DFT results

When the (Hf_La–V_La) defect complex in hexagonal La₂O₃ (space group No. 164) (charge +1, spin 1/2, about C1 symmetry, nucleus: Hf with 6 O at 2.09 to 2.17 Å, part of the defect, 3.99 Å from the atom with the most spin) is calculated with DD-PBE0 on HSE06 geometries (remark: a lower, rearranged state exists), the net spin within the atom's Voronoi cell is 0.000 electrons.